LAK on r2SCAN geometries run on amorphous phase of In-Ga-Zn-O with 4:1:1 cation stoichiometry, 48 In atoms, pristine structure from quench run 3 (remark: such values missed their lab check, which had only other elements; a learned potential made the glass) finished: overall mean magnitude of the ¹¹⁵In NMR quadrupolar coupling C_Q = 206 MHz, mean absolute value of C_Q (e²qQ/h) for ¹¹⁵In in the 17 InO5 polyhedra = 240 MHz, mean absolute value of C_Q (e²qQ/h) for ¹¹⁵In in the 29 InO6 polyhedra = 187 MHz
HSE06 on r2SCAN geometries run on amorphous oxide of In and Zn in the atomic ratio 1:5, 12 In atoms, pristine structure from quench run 2 (remark: such values missed their lab check, which had only other elements; a learned potential made the glass) finished: overall mean magnitude of the ¹¹⁵In NMR quadrupolar coupling C_Q = 150 MHz, mean absolute value of C_Q (e²qQ/h) for ¹¹⁵In in the 8 InO5 polyhedra = 159 MHz, mean absolute value of C_Q (e²qQ/h) for ¹¹⁵In in the 4 InO6 polyhedra = 133 MHz
r2SCAN with semicore states run on amorphous In-Ga-Zn oxide (In:Ga:Zn = 5:1:6), 30 In atoms, defect-free, quenched sample 3 (remark: such values missed their lab check, which had only other elements; a learned potential made the glass) finished: overall mean magnitude of the ¹¹⁵In NMR quadrupolar coupling C_Q = 240 MHz, mean absolute value of C_Q (e²qQ/h) for ¹¹⁵In in the 3 InO4 polyhedra = 409 MHz, mean absolute value of C_Q (e²qQ/h) for ¹¹⁵In in the 13 InO5 polyhedra = 231 MHz, mean absolute value of C_Q (e²qQ/h) for ¹¹⁵In in the 14 InO6 polyhedra = 212 MHz
r2SCAN with semicore states run on low-density a-InGaZnO₄ (ρ = 5.53 g/cm³), 24 In atoms, pristine structure from quench run 8 (remark: such values missed their lab check, which had only other elements; a learned potential made the glass) finished: overall mean magnitude of the ¹¹⁵In NMR quadrupolar coupling C_Q = 227 MHz, mean absolute value of C_Q (e²qQ/h) for ¹¹⁵In in the 13 InO5 polyhedra = 252 MHz, mean absolute value of C_Q (e²qQ/h) for ¹¹⁵In in the 10 InO6 polyhedra = 200 MHz
LAK on r2SCAN geometries run on amorphous phase of In-Ga-Zn-O with 4:2:3 cation stoichiometry, 32 In atoms, pristine structure from quench run 3 (remark: such values missed their lab check, which had only other elements; a learned potential made the glass) finished: overall mean magnitude of the ¹¹⁵In NMR quadrupolar coupling C_Q = 196 MHz, mean absolute value of C_Q (e²qQ/h) for ¹¹⁵In in the 3 InO4 polyhedra = 267 MHz, mean absolute value of C_Q (e²qQ/h) for ¹¹⁵In in the 14 InO5 polyhedra = 208 MHz, mean absolute value of C_Q (e²qQ/h) for ¹¹⁵In in the 14 InO6 polyhedra = 175 MHz
HSE06 on r2SCAN geometries run on amorphous oxide of In and Zn in the atomic ratio 1:2, 24 In atoms, pristine structure from quench run 2 (remark: such values missed their lab check, which had only other elements; a learned potential made the glass) finished: overall mean magnitude of the ¹¹⁵In NMR quadrupolar coupling C_Q = 187 MHz, mean absolute value of C_Q (e²qQ/h) for ¹¹⁵In in the 10 InO5 polyhedra = 185 MHz, mean absolute value of C_Q (e²qQ/h) for ¹¹⁵In in the 12 InO6 polyhedra = 182 MHz
HSE06 on r2SCAN geometries run on amorphous oxide of In and Zn in the atomic ratio 1:1, 36 In atoms, pristine structure from quench run 4 (remark: such values missed their lab check, which had only other elements; a learned potential made the glass) finished: overall mean magnitude of the ¹¹⁵In NMR quadrupolar coupling C_Q = 213 MHz, mean absolute value of C_Q (e²qQ/h) for ¹¹⁵In in the 13 InO5 polyhedra = 251 MHz, mean absolute value of C_Q (e²qQ/h) for ¹¹⁵In in the 23 InO6 polyhedra = 191 MHz
LAK on r2SCAN geometries run on amorphous phase of In-Ga-Zn-O with 3:1:2 cation stoichiometry, 36 In atoms, pristine structure from quench run 1 (remark: such values missed their lab check, which had only other elements; a learned potential made the glass) finished: overall mean magnitude of the ¹¹⁵In NMR quadrupolar coupling C_Q = 213 MHz, mean absolute value of C_Q (e²qQ/h) for ¹¹⁵In in the 19 InO5 polyhedra = 222 MHz, mean absolute value of C_Q (e²qQ/h) for ¹¹⁵In in the 15 InO6 polyhedra = 194 MHz
r2SCAN meta-GGA run on amorphous In-Ga-Zn oxide (In:Ga:Zn = 2:2:1), defect-free (remark: such values missed their lab check, which had only other elements; a learned potential made the glass) finished: mean ¹¹⁵In NQCC magnitude (C_Q, average of 8 quenched configurations) = 208 MHz, average magnitude of the ¹¹⁵In quadrupole coupling constant C_Q, lowest of 8 melt-quenched structures = 191 MHz, largest site-averaged ¹¹⁵In C_Q magnitude among 8 quenched models = 229 MHz, scatter (1σ) of the mean size of the quadrupole coupling C_Q of ¹¹⁵In (over 8 quenched samples) = 13 MHz
r2SCAN with semicore states run on amorphous phase of In-Ga-Zn-O with 5:1:3 cation stoichiometry, 40 In atoms, pristine structure from quench run 3 (remark: such values missed their lab check, which had only other elements; a learned potential made the glass) finished: overall mean magnitude of the ¹¹⁵In NMR quadrupolar coupling C_Q = 216 MHz, mean absolute value of C_Q (e²qQ/h) for ¹¹⁵In in the 21 InO5 polyhedra = 218 MHz, mean absolute value of C_Q (e²qQ/h) for ¹¹⁵In in the 18 InO6 polyhedra = 208 MHz
LAK on r2SCAN geometries run on amorphous In-Ga-Zn oxide (In:Ga:Zn = 1:3:2), 12 In atoms, defect-free, quenched sample 4 (remark: such values missed their lab check, which had only other elements; a learned potential made the glass) finished: overall mean magnitude of the ¹¹⁵In NMR quadrupolar coupling C_Q = 199 MHz, mean absolute value of C_Q (e²qQ/h) for ¹¹⁵In in the 7 InO5 polyhedra = 197 MHz, mean absolute value of C_Q (e²qQ/h) for ¹¹⁵In in the 5 InO6 polyhedra = 201 MHz
r2SCAN with semicore states run on amorphous phase of In-Ga-Zn-O with 2:1:2 cation stoichiometry, 28 In atoms, pristine structure from quench run 3 (remark: such values missed their lab check, which had only other elements; a learned potential made the glass) finished: overall mean magnitude of the ¹¹⁵In NMR quadrupolar coupling C_Q = 211 MHz, mean absolute value of C_Q (e²qQ/h) for ¹¹⁵In in the 13 InO5 polyhedra = 229 MHz, mean absolute value of C_Q (e²qQ/h) for ¹¹⁵In in the 15 InO6 polyhedra = 196 MHz
r2SCAN meta-GGA run on amorphous phase of In-Ga-Zn-O with 1:3:6 cation stoichiometry, 7 In atoms, pristine structure from quench run 2 (remark: such values missed their lab check, which had only other elements; a learned potential made the glass) finished: overall mean magnitude of the ¹¹⁵In NMR quadrupolar coupling C_Q = 188 MHz, mean absolute value of C_Q (e²qQ/h) for ¹¹⁵In in the 3 InO5 polyhedra = 192 MHz, mean absolute value of C_Q (e²qQ/h) for ¹¹⁵In in the 4 InO6 polyhedra = 185 MHz
HSE06 on r2SCAN geometries run on amorphous In-Ga oxide (In:Ga = 3:1), 54 In atoms, defect-free, quenched sample 1 (remark: such values missed their lab check, which had only other elements; a learned potential made the glass) finished: overall mean magnitude of the ¹¹⁵In NMR quadrupolar coupling C_Q = 209 MHz, mean absolute value of C_Q (e²qQ/h) for ¹¹⁵In in the 20 InO5 polyhedra = 199 MHz, mean absolute value of C_Q (e²qQ/h) for ¹¹⁵In in the 31 InO6 polyhedra = 213 MHz
HSE06 on r2SCAN geometries run on amorphous In-Ga-Zn oxide (In:Ga:Zn = 2:3:1), 24 In atoms, defect-free, quenched sample 2 (remark: such values missed their lab check, which had only other elements; a learned potential made the glass) finished: overall mean magnitude of the ¹¹⁵In NMR quadrupolar coupling C_Q = 201 MHz, mean absolute value of C_Q (e²qQ/h) for ¹¹⁵In in the 9 InO5 polyhedra = 201 MHz, mean absolute value of C_Q (e²qQ/h) for ¹¹⁵In in the 14 InO6 polyhedra = 201 MHz
LAK on r2SCAN geometries run on amorphous In2O3, 72 In atoms, defect-free, quenched sample 3 (remark: such values missed their lab check, which had only other elements; a learned potential made the glass) finished: overall mean magnitude of the ¹¹⁵In NMR quadrupolar coupling C_Q = 196 MHz, mean absolute value of C_Q (e²qQ/h) for ¹¹⁵In in the 3 InO4 polyhedra = 231 MHz, mean absolute value of C_Q (e²qQ/h) for ¹¹⁵In in the 33 InO5 polyhedra = 194 MHz, mean absolute value of C_Q (e²qQ/h) for ¹¹⁵In in the 36 InO6 polyhedra = 194 MHz
r2SCAN meta-GGA run on amorphous phase of In-Ga-Zn-O with 1:1:2 cation stoichiometry, 18 In atoms, pristine structure from quench run 4 (remark: such values missed their lab check, which had only other elements; a learned potential made the glass) finished: overall mean magnitude of the ¹¹⁵In NMR quadrupolar coupling C_Q = 201 MHz, mean absolute value of C_Q (e²qQ/h) for ¹¹⁵In in the 7 InO5 polyhedra = 240 MHz, mean absolute value of C_Q (e²qQ/h) for ¹¹⁵In in the 9 InO6 polyhedra = 174 MHz
HSE06 on r2SCAN geometries run on amorphous phase of In-Ga-Zn-O with 10:1:1 cation stoichiometry, 60 In atoms, pristine structure from quench run 4 (remark: such values missed their lab check, which had only other elements; a learned potential made the glass) finished: overall mean magnitude of the ¹¹⁵In NMR quadrupolar coupling C_Q = 212 MHz, mean absolute value of C_Q (e²qQ/h) for ¹¹⁵In in the 28 InO5 polyhedra = 229 MHz, mean absolute value of C_Q (e²qQ/h) for ¹¹⁵In in the 29 InO6 polyhedra = 196 MHz
r2SCAN with semicore states run on amorphous oxide of In and Ga in the atomic ratio 1:1, 36 In atoms, pristine structure from quench run 1 (remark: such values missed their lab check, which had only other elements; a learned potential made the glass) finished: overall mean magnitude of the ¹¹⁵In NMR quadrupolar coupling C_Q = 232 MHz, mean absolute value of C_Q (e²qQ/h) for ¹¹⁵In in the 13 InO5 polyhedra = 256 MHz, mean absolute value of C_Q (e²qQ/h) for ¹¹⁵In in the 20 InO6 polyhedra = 216 MHz
r2SCAN meta-GGA run on amorphous In-Ga-Zn oxide (In:Ga:Zn = 3:1:1), 42 In atoms, defect-free, quenched sample 4 (remark: such values missed their lab check, which had only other elements; a learned potential made the glass) finished: overall mean magnitude of the ¹¹⁵In NMR quadrupolar coupling C_Q = 207 MHz, mean absolute value of C_Q (e²qQ/h) for ¹¹⁵In in the 20 InO5 polyhedra = 214 MHz, mean absolute value of C_Q (e²qQ/h) for ¹¹⁵In in the 22 InO6 polyhedra = 201 MHz